Calculated properties

Formula	Method	Shortest W–W interatomic distance [angstrom]
Σ13 (320)[001] symmetric tilt grain boundary in bcc W	DFT (r2SCAN)	2.48